{"formula": "FeCo", "sg": "R3̄m, #166", "case": "(101̄0) face, 3.6 Å film", "xc": "PBEsol", "spin polarisation near the Fermi level [%]": -62.99, "largest spin moment on one atom [μB]": 2.742}
{"formula": "D03 CoFe₃", "sg": "Fm3̄m, #225", "case": "(110) face, 4.0 Å film", "xc": "PBE", "remark": "doubtful", "spin polarisation near the Fermi level [%]": -52.31}
{"formula": "IrCo", "case": "(001) film, about 9 Å thick ({311} on the underlying cubic axes)", "xc": "PBEsol", "spin polarisation near the Fermi level [%]": -13.32, "largest spin moment on one atom [μB]": 1.444}
{"formula": "cerium hexaboride (CeB₆)", "sg": "Pm3̄m, #221", "xc": "r²SCAN+rVV10", "remark": "doubtful", "spin polarisation near the Fermi level [%]": 70.53}
{"formula": "Co₄NbTa", "sg": "F4̄3m, #216", "case": "substitutional Hf impurity at the Ta site (Hf_Ta), 1 in 4", "xc": "LDA", "remark": "doubtful: the average over energy may be far from the value at the Fermi level itself, and can even change the other way", "spin polarisation near the Fermi level [%]": -1.68}
{"formula": "AgNi", "sg": "P6̄m2, #187", "case": "(112̄0) face, 6.8 Å film", "xc": "PBE", "remark": "doubtful", "spin polarisation near the Fermi level [%]": -68.97}
{"formula": "CoFeB", "sg": "Fmmm, #69", "case": "(110) face, 3.6 Å film", "xc": "PBEsol", "spin polarisation near the Fermi level [%]": -47.71, "largest spin moment on one atom [μB]": 2.482}
{"formula": "WTiNaO₄", "case": "neutral Na vacancy (V_Na) in a sheet, 28-atom cell", "xc": "r2SCAN", "remark": "doubtful: the average over energy may be far from the value at the Fermi level itself, and can even change the other way", "spin polarisation near the Fermi level [%]": 41.18}
{"formula": "C15 Mn₂Zr", "sg": "Fd3̄m, #227", "case": "neutral Mn antisite on the Zr site (Mn_Zr), 24-atom cell", "xc": "PBEsol", "spin polarisation near the Fermi level [%]": 24.45, "largest spin moment on one atom [μB]": 3.108}
{"formula": "VRuF₆Cl₂", "sg": "Fm3̄m, #225", "case": "substitutional Fe impurity at the Ru site (Fe_Ru), 1 in 4", "xc": "PBE", "remark": "doubtful", "spin polarisation near the Fermi level [%]": -16.15, "largest spin moment on one atom [μB]": 3.795}
{"formula": "Co₂Hf", "sg": "Fd3̄m, #227", "xc": "r2SCAN", "remark": "doubtful", "spin polarisation near the Fermi level [%]": -23.68, "largest spin moment on one atom [μB]": 1.266}
{"formula": "awaruite (Ni₃Fe)", "case": "(111) face, 6.0 Å film", "xc": "PBEsol", "remark": "doubtful", "spin polarisation near the Fermi level [%]": -59.41}
{"formula": "Fe", "case": "(001) film, about 8 Å thick, with Co for the outermost Fe", "xc": "LDA", "spin polarisation near the Fermi level [%]": -41.38, "largest spin moment on one atom [μB]": 2.248}
{"formula": "Ni₂KSe₂", "sg": "I4/mmm, #139", "case": "neutral Ni antisite on the Se site (Ni_Se), 25-atom cell", "xc": "PBEsol", "remark": "doubtful: the cell's symmetry or starting geometry may have kept it from a lower structure", "spin polarisation near the Fermi level [%]": -0.44, "net spin moment of the cell [μB]": 0.224, "largest spin moment on one atom [μB]": 0.031}
{"formula": "manganese ditelluride (MnTe₂)", "sg": "Fd3̄m, #227", "case": "(001) face, 5.5 Å film", "xc": "PBE", "spin polarisation near the Fermi level [%]": 73.55, "largest spin moment on one atom [μB]": 3.246}
{"formula": "FeNi", "sg": "P6̄m2, #187", "case": "(112̄0) face, 6.2 Å film", "xc": "r2SCAN", "remark": "doubtful", "spin polarisation near the Fermi level [%]": -59.53}
{"formula": "PdPtFe₂", "sg": "Pmmm, #47", "case": "(110) face, 4.3 Å film", "xc": "PBEsol", "remark": "doubtful", "spin polarisation near the Fermi level [%]": -57.40}
{"formula": "Co₄Rh", "sg": "I4/m, #87", "case": "(110) face, 4.0 Å film", "xc": "PBEsol", "spin polarisation near the Fermi level [%]": -59.06, "largest spin moment on one atom [μB]": 1.976}
{"formula": "Heusler MnCo₂Si", "sg": "Fm3̄m, #225", "xc": "r2SCAN", "remark": "doubtful: the average over energy may be far from the value at the Fermi level itself, and can even change the other way", "spin polarisation near the Fermi level [%]": 91.59}
{"formula": "indium (In)", "case": "(001) film, about 12 Å thick, with Ti for the outermost In", "xc": "PBEsol", "spin polarisation near the Fermi level [%]": 33.03, "largest spin moment on one atom [μB]": 0.696}
{"formula": "PtCrTe₂", "sg": "P3̄m1, #164", "case": "(112̄0) face, 4.2 Å film", "xc": "WC", "remark": "doubtful", "spin polarisation near the Fermi level [%]": 14.24}
{"formula": "tantalum nitride (TaN)", "case": "(11-20) film, about 7 Å thick, with V for the outermost Ta", "xc": "PBEsol", "spin polarisation near the Fermi level [%]": 16.25}
{"formula": "NiAs-type chromium antimonide", "sg": "P6₃/mmc, #194", "case": "(101̄0) face, 7.0 Å film", "xc": "r2SCAN", "remark": "doubtful: a reported test of magnetic order or of stability may not show what is said of it", "spin polarisation near the Fermi level [%]": 59.81}
{"formula": "MnInO₃", "sg": "P6₃/mmc, #194", "xc": "PBEsol", "remark": "not the ground state; doubtful", "spin polarisation near the Fermi level [%]": -2.60}